rev-vdW-DF2 run on Bi adatom on free-standing monolayer GaS (remark: such values missed their lab check) finished: transition level above valence band (0/-1) = 2.42 eV, transition level below conduction band (0/-1) = 0.01 eV, transition level relative to the vacuum level (0/-1) = -4.02 eV
r2SCAN run on α-quartz O₂Si, missing silicon atom neighboring silicon-site carbon, charge 0, C1 symmetry, local vibrational mode: the 4th highest of 5, in a phonon gap (remark: its lab check passed, but had no case like this; may depend on the cell's size and k-points; may lie within the host's longitudinal optical band) finished: harmonic wavenumber = 909 cm-1, harmonic wavenumber (¹³C in place of ¹²C at the defect's C) = 905 cm-1, harmonic wavenumber (¹⁸O in place of ¹⁶O at the defect's O) = 900 cm-1
DD-PBE0 run on substitutional chlorine impurity (Cl_O) in an amorphous oxide of In and Ga in the atomic ratio 2:1, E_F at the CBM, chemical potentials referenced to ½Cl₂ and ½O₂ (remark: a learned potential made the glass; not checked against measurements; some sites trap no further electrons) finished: standard deviation over sites of the formation energy (charge +1) = 0.33 eV
HSE06 on r2SCAN+rVV10 geometries run on orthorhombic Pca2_1 Hf₀.₅Zr₀.₅O₂ with Al and Ce on 12.5% and 6.25% of the cation sites and compensating V_O on 3.12% of the O sites, cell relaxed to zero stress, single Hf₁₃Zr₁₃Al₄Ce₂O₆₂ SQS, all units switched together via the tetragonal structure (remark: not checked against measurements; the tetragonal structure is distorted; the reversed state isn't stable) finished: barrier to reach the tetragonal phase = 5.9 meV per formula unit